With PBE0-D3(BJ) on r2SCAN+rVV10 geometries, we obtain for the reaction Zr-O + HBr → Zr-Br + H-O of one molecule with one Zr-O bond in non-crystalline ZrO₂ (at one 2.38 Å bond picked as typical, with the attacked Zr bonded to 6 O, and the leaving O to 4 Zr at angles of 86°, 92° and 92° to the bond) (remark: a learned potential made the glass) a calculated gamma-point energy gap of the simulation cell before exposure to the molecule of 5.95 eV.
Calculations on the first intermediate in the aqueous cleavage of the Si-O bond of SiF3-OZr(OH)3 (a cluster model of a silicate of Zr) by F⁻ (3 further explicit waters, etchant at 1 mol/L, associative path; at this point: adduct) with ωB97M-V/SMD//B3LYP-D4 yield a WBI of the Si–O bond to the leaving group of 0.79, a net atomic charge of the silicon centre from intrinsic atomic orbitals of 2.01 e and a leaving-oxygen IAO charge of -0.98 e.
With r2SCAN+rVV10, we obtain for an O atom (in O3; bonded to 2 O) of reacted O3 (turned into CH3O3 (with CH3 from the slab, on Si)) on amorphous SiO2 with 2.1 OSiMe3 and 2.1 OH per nm² (coverage 0.69 per nm²) (remark: one small patch, and a learned potential made the glass; the surface is metastable, as it has a lower form; other products may be lower) a shortest O–O bond length of 1.42 Å, an O-O bond length (max) of 1.47 Å and a z − z(top heavy atom of the adsorbate-free surface) of 0.6 Å.
Calculations on As on Ga's site next to Ga on As's site in zinc-blende GaAs [F-43m] (charge -1, spin 1/2, about C3v symmetry, nucleus: As with 4 Ga at 2.45 to 2.46 Å, 3.93 Å from the atom with the most spin, mean of 6 alike) with PBEsol on HSE06 geometries (remark: this charge is never the stable one; rough, as it's sensitive to the k-mesh) yield a ⁷⁵As nuclear quadrupole coupling constant of 6.65 MHz.
Calculations on a Pca2_1 HfO$_2$ (100) slab in vacuum (6 cation layers) (polar axis c, 1×2 cell, bare, doped with 1 Al for Hf and 1 F for O per 51 Å² cell, dopants in the middle layers) with r2SCAN+rVV10 (remark: not checked against measurements; the doped film is only metastable) yield a shortest interatomic distance between Al and F of 1.96 Å and an average change in the vectors between bonded atoms far from any dopant of 0.14 Å.
With DD-r2SCAN, we obtain for hydrogen in an interstitial position in molybdenite (MoS$_2$) [P6$_3$/mmc, hexagonal] (total magnetic moment 1 μB for q = 0 and 0 μB for q = -1) a configuration-coordinate difference ΔQ between the q = 0 and q = -1 equilibrium geometries of 1.18 amu^½ Å and a maximum atomic displacement between charge states 0 and -1 of 0.21 Å.
Calculations on a defect pair of substitutional fluorine on the carbon site and substitutional gallium on the silicon site in 4H-SiC [P6$_3$mc, hexagonal] (4H polytype, charge +1, spin 1/2, on the hexagonal site of Si and the quasi-cubic site of C, about C1 symmetry, nucleus: Si with 4 C at 1.87 to 1.90 Å, 2.92 Å from the atom with the most spin) with r2SCAN on HSE06 geometries (remark: this charge is never the stable one; rough, as it's sensitive to the k-mesh; the isotropic part lacks core polarization) yield an isotropic ²⁹Si hyperfine parameter A$_{iso}$ of -40.5 MHz and a silicon-29 dipolar hyperfine coupling constant (A∥ − A$_{iso}$)/2 of -1.90 MHz.
Calculations on Pd at the Mo/TiN coincidence phase boundary, (110) plane of Mo against the Ti-terminated (111) plane of TiN (interfacial solute density of one atom per 0.98 nm², 14:13 surface cells in coincidence at 0.8°, TiN side strained by 0.2% and -2.7%) with GGA-PBEsol (remark: not checked against measurements; an idealized interface, with no sites tried inside the TiN) yield a segregation energy at the preferred site with respect to the substitutional position in bulk Mo (negative = exothermic) of -0.74 eV.